First-principles data

r2SCAN meta-GGA gives amorphous Ni-Al-P (14 at.% Al and 6 at.% P, balance Ni) (remark: a learned potential made the glass; some cells are partly ordered) an isochoric specific heat capacity from harmonic phonons at 500 K of 0.457 J g⁻¹ K⁻¹ and an isochoric specific heat capacity from harmonic phonons at 600 K of 0.462 J g⁻¹ K⁻¹.

r2SCAN+rVV10 gives amorphous aluminum hafnium silicon oxide (Al0.68Hf0.19Si0.13O1.66) (remark: a learned potential made the glass) an isochoric specific heat capacity from harmonic phonons at 500 K of 0.675 J g⁻¹ K⁻¹ and an isochoric specific heat capacity from harmonic phonons at 600 K of 0.710 J g⁻¹ K⁻¹.

r2SCAN+rVV10 predicts that amorphous BAlMgSiON (23.5 at.% B, 12.2 at.% Al, 5.7 at.% Mg, 2.2 at.% Si, 42.4 at.% O and 14.1 at.% N) (remark: a learned potential made the glass) has an isochoric specific heat capacity from harmonic phonons at 500 K of 1.14 J g⁻¹ K⁻¹ and an isochoric specific heat capacity from harmonic phonons at 600 K of 1.22 J g⁻¹ K⁻¹.

r2SCAN+rVV10 predicts that amorphous Sb-Se-Ge (47 at.% Se and 5 at.% Ge, balance Sb) (remark: a learned potential made the glass) has an isochoric specific heat capacity from harmonic phonons at 500 K of 0.248 J g⁻¹ K⁻¹ and an isochoric specific heat capacity from harmonic phonons at 600 K of 0.249 J g⁻¹ K⁻¹.

r2SCAN+rVV10 gives amorphous Ti61Bi39 oxide (remark: a learned potential made the glass) an isochoric specific heat capacity from harmonic phonons at 100 K of 0.169 J g⁻¹ K⁻¹, an isochoric specific heat capacity from harmonic phonons at 150 K of 0.249 J g⁻¹ K⁻¹, an isochoric specific heat capacity from harmonic phonons at 200 K of 0.310 J g⁻¹ K⁻¹, an isochoric specific heat capacity from harmonic phonons at 250 K of 0.354 J g⁻¹ K⁻¹, an isochoric specific heat capacity from harmonic phonons at 300 K of 0.387 J g⁻¹ K⁻¹ and an isochoric specific heat capacity from harmonic phonons at 400 K of 0.428 J g⁻¹ K⁻¹.

r2SCAN+rVV10 predicts that amorphous aluminum silicon tellurium oxide (Al0.21Si0.1Te0.69O1.895) (remark: a learned potential made the glass) has an isochoric specific heat capacity from harmonic phonons at 500 K of 0.500 J g⁻¹ K⁻¹ and an isochoric specific heat capacity from harmonic phonons at 600 K of 0.518 J g⁻¹ K⁻¹.

r2SCAN+rVV10 gives amorphous tin gallium silicon oxide (Sn0.55Ga0.25Si0.2O1.875) (remark: a learned potential made the glass) an isochoric specific heat capacity from harmonic phonons at 100 K of 0.173 J g⁻¹ K⁻¹, an isochoric specific heat capacity from harmonic phonons at 150 K of 0.263 J g⁻¹ K⁻¹, an isochoric specific heat capacity from harmonic phonons at 200 K of 0.335 J g⁻¹ K⁻¹, an isochoric specific heat capacity from harmonic phonons at 250 K of 0.391 J g⁻¹ K⁻¹, an isochoric specific heat capacity from harmonic phonons at 300 K of 0.433 J g⁻¹ K⁻¹ and an isochoric specific heat capacity from harmonic phonons at 400 K of 0.490 J g⁻¹ K⁻¹.

r2SCAN+rVV10 predicts that amorphous As-Te-Sb (33 at.% Te and 17 at.% Sb, balance As) (remark: a learned potential made the glass) has an isochoric specific heat capacity from harmonic phonons at 100 K of 0.190 J g⁻¹ K⁻¹, an isochoric specific heat capacity from harmonic phonons at 150 K of 0.218 J g⁻¹ K⁻¹, an isochoric specific heat capacity from harmonic phonons at 200 K of 0.230 J g⁻¹ K⁻¹, an isochoric specific heat capacity from harmonic phonons at 250 K of 0.236 J g⁻¹ K⁻¹, an isochoric specific heat capacity from harmonic phonons at 300 K of 0.240 J g⁻¹ K⁻¹ and an isochoric specific heat capacity from harmonic phonons at 400 K of 0.244 J g⁻¹ K⁻¹.

r2SCAN meta-GGA gives amorphous Ti7B3 (remark: a learned potential made the glass) an isochoric specific heat capacity from harmonic phonons at 100 K of 0.257 J g⁻¹ K⁻¹, an isochoric specific heat capacity from harmonic phonons at 150 K of 0.383 J g⁻¹ K⁻¹, an isochoric specific heat capacity from harmonic phonons at 200 K of 0.465 J g⁻¹ K⁻¹, an isochoric specific heat capacity from harmonic phonons at 250 K of 0.519 J g⁻¹ K⁻¹, an isochoric specific heat capacity from harmonic phonons at 300 K of 0.557 J g⁻¹ K⁻¹ and an isochoric specific heat capacity from harmonic phonons at 400 K of 0.602 J g⁻¹ K⁻¹.

r2SCAN+rVV10 predicts that amorphous Si62B17Y11Al10 oxynitride with 20% N (remark: a learned potential made the glass) has an isochoric specific heat capacity from harmonic phonons at 500 K of 0.900 J g⁻¹ K⁻¹ and an isochoric specific heat capacity from harmonic phonons at 600 K of 0.960 J g⁻¹ K⁻¹.

r2SCAN+rVV10 gives amorphous Te-As (37 at.% As, balance Te) (remark: a learned potential made the glass) an isochoric specific heat capacity from harmonic phonons at 100 K of 0.183 J g⁻¹ K⁻¹, an isochoric specific heat capacity from harmonic phonons at 150 K of 0.206 J g⁻¹ K⁻¹, an isochoric specific heat capacity from harmonic phonons at 200 K of 0.216 J g⁻¹ K⁻¹, an isochoric specific heat capacity from harmonic phonons at 250 K of 0.221 J g⁻¹ K⁻¹, an isochoric specific heat capacity from harmonic phonons at 300 K of 0.224 J g⁻¹ K⁻¹ and an isochoric specific heat capacity from harmonic phonons at 400 K of 0.227 J g⁻¹ K⁻¹.

r2SCAN+rVV10 predicts that amorphous Si0.214B0.243N0.543:H (30 at.% H, density 2.367 g/cm³) (remark: a learned potential made the glass) has an isochoric specific heat capacity from harmonic phonons at 500 K of 1.34 J g⁻¹ K⁻¹ and an isochoric specific heat capacity from harmonic phonons at 600 K of 1.48 J g⁻¹ K⁻¹.

r2SCAN+rVV10 predicts that amorphous Te-Sb-Si (32 at.% Sb and 13 at.% Si, balance Te) (remark: a learned potential made the glass) has an isochoric specific heat capacity from harmonic phonons at 100 K of 0.170 J g⁻¹ K⁻¹, an isochoric specific heat capacity from harmonic phonons at 150 K of 0.192 J g⁻¹ K⁻¹, an isochoric specific heat capacity from harmonic phonons at 200 K of 0.202 J g⁻¹ K⁻¹, an isochoric specific heat capacity from harmonic phonons at 250 K of 0.208 J g⁻¹ K⁻¹, an isochoric specific heat capacity from harmonic phonons at 300 K of 0.212 J g⁻¹ K⁻¹ and an isochoric specific heat capacity from harmonic phonons at 400 K of 0.216 J g⁻¹ K⁻¹.

r2SCAN+rVV10 gives amorphous aluminum yttrium silicon oxide (Al0.51Y0.28Si0.21O1.605) (remark: a learned potential made the glass) an isochoric specific heat capacity from harmonic phonons at 500 K of 0.778 J g⁻¹ K⁻¹ and an isochoric specific heat capacity from harmonic phonons at 600 K of 0.816 J g⁻¹ K⁻¹.

r2SCAN+rVV10 gives amorphous Zr-Y-O (cation ratio Zr:Y = 81:19) (remark: a learned potential made the glass) an isochoric specific heat capacity from harmonic phonons at 500 K of 0.537 J g⁻¹ K⁻¹ and an isochoric specific heat capacity from harmonic phonons at 600 K of 0.554 J g⁻¹ K⁻¹.

r2SCAN+rVV10 gives amorphous Ge33S37Se30 (remark: a learned potential made the glass) an isochoric specific heat capacity from harmonic phonons at 100 K of 0.238 J g⁻¹ K⁻¹, an isochoric specific heat capacity from harmonic phonons at 150 K of 0.304 J g⁻¹ K⁻¹, an isochoric specific heat capacity from harmonic phonons at 200 K of 0.342 J g⁻¹ K⁻¹, an isochoric specific heat capacity from harmonic phonons at 250 K of 0.366 J g⁻¹ K⁻¹, an isochoric specific heat capacity from harmonic phonons at 300 K of 0.380 J g⁻¹ K⁻¹ and an isochoric specific heat capacity from harmonic phonons at 400 K of 0.396 J g⁻¹ K⁻¹.